Calculated properties

| Crystal | Space group | Case | experiment | Method | Static dielectric constant ε0 |
|---|---|---|---|---|---|
| anatase TiO2 | I41/amd | - | static permittivity = 31 (anatase) | DFT-PBEsol | 48.6 |
| MoWS2Se2 | Pm | uniaxially strained by +1.5% along [100] | - | PBE+D3(BJ) | 13.7 |